First-principles data

[r2SCAN] Hf2PdPt5 in #55: L* (CIELAB colour) = 80, a* = 4, b* value = -1, chroma C* = 4
[r2SCAN] Y2Zn3Ga in #25: L* (CIELAB colour) = 74, a* = 6, b* value = 13, chroma C* = 14